Simulation summary

B2 IrAl, -0.75% biaxial strain in the (111) plane / GW (G0W0 from PBE) / calculated band gap: 0.00 eV
Co₃NiS₆ [R3̄, no. 148] / PET-OMat-S (machine-learned potential) / lowest optical phonon frequency at Γ (imaginary shown as negative): 122.8 cm-1
Mg₂CuGaSe₄ [I4̄, no. 82], at 6 GPa / HSE06 hybrid DFT / a: 5.626 Å / cell parameter along the c axis: 11.20 Å / mass density: 4.663 g/cm3 / average nearest-neighbor distance: 2.402 Å
ordered Hg₀.₂₅Cd₀.₇₅S₀.₈₇₅Se₀.₁₂₅ [P3m1, no. 156] / SevenNet-0 (machine-learned potential) / G_Hill: 12.51 GPa / E_Hill: 34.57 GPa / elastic stiffness coefficient c11: 65.42 GPa / elastic stiffness coefficient c12: 42.88 GPa / elastic stiffness coefficient c13: 35.37 GPa / elastic stiffness coefficient c33: 78.37 GPa
ordered Mg₀.₄Hg₀.₆S₀.₂Se₀.₈ [R3m, no. 160] / r2SCAN meta-GGA / mean atomic volume: 27.6 Å³ per atom
PdIn₂F₅ [P4/mmm, no. 123] / r2SCAN meta-GGA / electronic density of states near the Fermi level (within about 0.2 eV): 0.067 states/eV per atom
PdZn₂ [C2/m, no. 12] / MACE-MPA-0 (machine-learned potential) (remark: without LO-TO splitting) / highest optical phonon frequency at Γ: 178 cm-1
Ba₂TlNbO₆ [R3̄, no. 148] / r2SCAN meta-GGA (remark: doubtful) / hole conductivity effective mass (directional harmonic mean): 0.738 m₀
C₆H₈Al₂O₄ [P1̄, no. 2], at 6 GPa / HSE06+D3(BJ) / mean atomic volume: 7.9 Å³ per atom
ordered K₀.₅Na₀.₅Sr₀.₅Ca₀.₅I₃ [R3, no. 146], +1% uniaxial strain along [11-20] / HSE06 hybrid DFT / calculated min. direct gap: 5.177 eV
GdAgOSe [P4/nmm] / TASK / effective mass of electrons: 0.31 m₀
TaAg₃ [Fm3̄m, no. 225] / EAM (force field) / G_Hill: 24.59 GPa / E_Hill: 68.84 GPa / VRH Poisson's ratio: 0.400
RhAg₃Cu₄ [P2/m, no. 10], +2.4% biaxial strain in the (001) plane / DFT (PBEsol) / mean atomic volume: 14.1 Å³ per atom
YBiCu₂Te₄ [P2/m, no. 10] / r2SCAN meta-GGA / formation energy: -0.59 eV per atom
ordered MgZr₀.₅Ti₀.₅O₃ [P4/mmm, no. 123] / r2SCAN meta-GGA / effective mass of electrons: 0.32 m₀
SiTe2 [Pa-3], -1.6% uniaxial strain along [111] / r2SCAN meta-GGA / mean atomic volume: 26.0 Å³ per atom